Simulation summary

We ran RPBE on rescaled r2SCAN geometries on B trapped at a vacancy of Ti in TiSi2 [Cmcm] (B next to 3 Si and 3 Ti, host Si displaced off the lattice sites, including the vacancy's formation, B taken from α-rhombohedral B, removed Ti referred to the pure element) (remark: not checked against measurements) and found that its solution energy (without zero-point energy) is 3.96 eV. We ran DFT-HSE06 on Ga on Al's site next to Li on Al's site in wurtzite AlN [P63mc] (charge -1, spin 1/2, about Cs symmetry, nucleus: N with 4 Al at 1.89 to 1.91 Å, 2.88 Å from the atom with the most spin, mean of 2 alike) and found that its net p spin on the atom (in its PAW sphere) is 0.031 electrons. When a free-standing (101) film of 8 cation layers cut from polar orthorhombic (Pca21) ZrO2 (polar axis c, 1×2 cell, with 3 × (F⁻ added on the positive face and O replaced by F on the negative face) per 74 Å² cell) is calculated with PBEsol on r2SCAN+rVV10 geometries (remark: not checked against measurements), the vacuum level at the polarization's positive face minus that at its negative face is 0.12 eV. We ran DFT-r2SCAN on Sn-substituted Pca2₁ HfO2, 6.25% of cation sites ((001) film, 0% epitaxial strain, one Hf30Sn2O64 SQS supercell) (remark: not checked against measurements) and found that its lattice constant a is 5.255 Å, its lattice constant b is 5.027 Å and its lattice constant c is 5.062 Å. When solid Pd(C8H11O2)2 (C8H11O2 has SMILES CC(=O)C1=C([O-])CCCC1) (molecular solid, SG Pbca, 4 f.u./cell) is calculated with rev-vdW-DF2 (remark: this method missed its lab check on differences between like compounds; this functional's sublimation energies depend on the pseudopotentials), the sublimation enthalpy at 298 K is 163.2 kJ/mol. When the reaction Zr* + en(g) → Zr(en)* (en = ethylenediamine) at the added Zr atom (originally bonded to 6 F) on β-ZrF4(100) with one ZrF4 adunit (A = 1.54 nm² per surface cell) is calculated with RPBE//r2SCAN+rVV10 (remark: not checked against measurements), the reaction energy of the ligand's uptake is -1.58 eV. We ran DFT-HSE06 on diffusion of the O vacancy along the Σ3 (112)[1-10] symmetric tilt grain boundary in rock-salt MgO (charge 0) (remark: the same calculation in r2SCAN missed its lab check) and found that its migration barrier (along [1-10]) is 2.79 eV and its migration barrier (along [11-1]) is 2.79 eV. When O in an interstitial position in Al3Pd2 [P-3m1] (with one palladium atom dislodged from its original site) is calculated with LAK + defect scattering theory (remark: not checked against measurements; less reliable, as a host atom has left its site), the residual resistivity in the dilute limit (averaged over directions) is 28.7 μΩ cm per at.%. We ran DFT-r2SCAN on an O atom (bonded to 3 Ga and 1 Zn; to 2 Ga and 1 Zn without the defect; 2.44 Å from the defect) at interstitial H (charge -1; as H on metal; nearest metals Ga at 1.6 Å, Ga at 2.0 Å, Ga at 2.5 Å, Ga at 3.1 Å and Zn at 3.4 Å) in amorphous Ga-Zn-O with Ga:Zn = 2:1 (remark: such values missed their lab check; a learned potential made the glass; usually not the lowest form at this charge) and found that its quadrupole coupling C_Q of ¹⁷O is 2.59 MHz and its field-gradient asymmetry η is 0.89. We ran PBEsol on r2SCAN geometries on Pd hopping between interstitial positions in CW [P-6m2] (remark: not checked against measurements) and found that its migration barrier (within the (001) plane) is 1.65 eV, its upper bound on the migration barrier (in all three dimensions) is 3.98 eV and its solution energy at the highest saddle (against bulk Pd) is 12.86 eV. When N on O's site next to Zn on Sn's site in rutile SnO2 [P42/mnm] (charge -2, spin 1/2, about C2v symmetry, nucleus: Zn with 1 N at 2.06 Å and 5 O at 2.06 to 2.14 Å, part of the defect, 2.06 Å from the atom with the most spin) is calculated with DFT-HSE06 (remark: the isotropic part lacks core polarization), the isotropic ⁶⁷Zn hyperfine coupling a is -18.8 MHz and the axial ⁶⁷Zn hyperfine coupling b (A∥ = a + 2b) is -0.73 MHz. When the band of the antisymmetric Si-C stretch of CH3 bonded to Si (mixed with the rock of CH3 bonded to Si; the higher in wavenumber of 2 such; one mode per cell) at the reacting site after the step SiMe3Cl → SiMe3* + Cl* on bare buckled-dimer Si(100)-p(2×2) surface (A_cell = 1.2 nm²) is calculated with r2SCAN+rVV10 (remark: the product may have lower forms), the harmonic wavenumber is 744 cm-1. We ran r2SCAN with semicore states on the 12 Zn atoms in a-InGaZnO (In:Ga:Zn = 4:1:1) (pristine, quenched model 5) (remark: such values missed their lab check; a learned potential made the glass) and found that its mean size of the quadrupole coupling C_Q of ⁶⁷Zn (over all) is 17.7 MHz, its mean size of the quadrupole coupling C_Q of ⁶⁷Zn (over the 6 bonded to 4 O) is 19.6 MHz and its mean size of the quadrupole coupling C_Q of ⁶⁷Zn (over the 6 bonded to 5 O) is 15.8 MHz. We ran r2SCAN+rVV10 on an unsupported 4-cation-layer (110) slab cleaved from ferroelectric o-HfO2 (Pca21) (c as the polar axis, unpassivated) (remark: not checked against measurements; it may have no barrier to the lower form; only metastable) and found that its surface energy (mean of both faces) is 1.99 J/m2, its energy relative to the bulk monoclinic (P21/c) phase is 1175.9 meV per cation, its energy above the lowest structure found for this film is 23 meV per cation and its magnitude of the difference between its faces' vacuum levels is 0.00 eV. We ran DFT-r2SCAN on an In atom (bonded to 6 O; 3.59 Å from the defect) at an O vacancy with one H 3.2 Å away (charge -1; as H on metal; the missing O was bonded to 3 In and 1 Ga; the metals nearest to the vacant site are Zn at 1.4 Å, In at 1.8 Å, In at 2.3 Å, Ga at 3.0 Å and Ga at 3.5 Å) in reduced-density amorphous InGaZnO4 (ρ = 5.53 g cm⁻³) (remark: not checked against measurements; a learned potential made the glass; metals trap two of the electrons, and in HSE06 such forms are almost never as stable as charge +1; includes a lasting rearrangement of the glass; without the cell's charged background, about 0.2 eV higher per unit of positive charge; with the core hole its sign may differ) and found that its initial-state In 1s binding-energy shift (relative to its element's mean in the defect-free film) is -0.27 eV and its initial-state In 1s binding-energy shift (relative to the same atom without the defect) is -0.03 eV. When a regular Si-O bond near the Si4O5N2/Si(001) interface (1.4 Å into the amorphous Si4O5N2 from interface 1, total charge 0, reaction: among the atoms of Si-O + HF, a step that breaks F-H and forms Si-F and O-H) is calculated with RPBE (remark: one path at one site in one model; not checked against measurements), the energy of the initial state relative to the neutral site alone and HF in the gas is -0.14 eV and the energy of the final state relative to the neutral site alone and HF in the gas is 0.89 eV.